Computed values

AuCrPd6 (space group P4/mmm), Mössbauer hyperfine parameters of 197Au; r2SCAN meta-GGA; nuclear quadrupole splitting of Au: 0.25 mm/s; electric field gradient Vzz at Au: 2.34 ×10²¹ V/m²; asymmetry parameter η of the Au EFG tensor: 0.00
AgAuCuMg (space group P4/nmm); r2SCAN meta-GGA; electric field gradient Vzz at Au: -10.2 ×10²¹ V/m²; asymmetry parameter η of the Au EFG tensor: 0.00
IGZO (space group R3m), vanadium at the gallium position, in the growth that favours it most; r²SCAN with HSE06 band edges; formation energy (charge +1, Fermi level at VBM): -2.06 eV; formation energy (charge 0, Fermi level at VBM): 0.66 eV
K2NiF4-type dibarium stannate, native tin interstitial, in the growth that favours it most; r²SCAN with HSE06 band edges; defect formation energy E^f for a mid-gap Fermi level: 4.24 eV